Computed values

trigonal Ta2N (space group P-3m1), randomly distributed W_Ta substitutional defects, 18% of Ta sites, equivalent to 12.1 per 100 total lattice sites by DFT-PBEsol → relative volume difference from the pristine crystal with the same number of sites (uncertain by 0.5 percentage points or more) -1.7 %